In6Ga2Se5S3 (Pm), -0.8% biaxial strain in the (001) plane by PBE+D3(BJ) → hole conductivity effective mass (directional harmonic mean) 0.225 m₀, strain energy 1.015 meV atom⁻¹, direction-averaged in-plane stress σip (positive for tension) -0.713 GPa
Ti3SiO8 (P2/m), -3.6% biaxial strain in the (001) plane, other dimensions held by LAK → hole conductivity effective mass (directional harmonic mean) 3.200 m₀
Li2H6SeSO10 (P1) by DFT (PBEsol) (remark: doubtful) → hole conductivity effective mass (directional harmonic mean) 4.207 m₀
ScLuY2O6 (I-42m) by DFT (PBE) (remark: doubtful) → hole conductivity effective mass (directional harmonic mean) 1.207 m₀
Mo2W2STe7 (Pm), +2% uniaxial strain along [100] by DFT (r2SCAN) → hole conductivity effective mass (directional harmonic mean) 1.621 m₀
cubic double perovskite BYNO, +2% biaxial strain in the (111) plane by rev-vdW-DF2 (remark: doubtful: the result may have an error that comes from the set-up or the analysis) → hole conductivity effective mass (directional harmonic mean) 1.411 m₀
PZO (Amm2), +2% uniaxial strain along [010] by DFT (PBEsol) → hole conductivity effective mass (directional harmonic mean) 0.569 m₀
Pb2Sb2O5 (P-3m1) by LAK (remark: doubtful: the gap is so narrow that the bands may be inverted) → hole conductivity effective mass (directional harmonic mean) 0.560 m₀
HfSiC2 (Pm) by DFT (PBE) (remark: doubtful: the gap is so narrow that the bands may be inverted) → hole conductivity effective mass (directional harmonic mean) 2.269 m₀
rhombohedral rubidium germanium iodide (R3m), +1.5% biaxial strain in the (10-10) plane by DFT (PBEsol) (remark: doubtful: the k-mesh, or the interpolation on it, may be too coarse) → hole conductivity effective mass (directional harmonic mean) 0.054 m₀, strain energy 1.399 meV atom⁻¹
Ge3Si3N8 (C2) by DFT (PBEsol) (remark: doubtful) → hole conductivity effective mass (directional harmonic mean) 1.377 m₀
magnesium zinc oxide (MgZn5O6) (R3), -1% biaxial strain in the (0001) plane by vdW-DF-cx → hole conductivity effective mass (directional harmonic mean) 0.603 m₀